Crystal & Symmetry & Functional & Formation energy [eV/atom] \\
\hline
GaAlB2N4 & Pmm2 & PBE+D3(BJ) & -0.19 \\
NbCu & P-6m2 & DFT (LDA) & 0.26 \\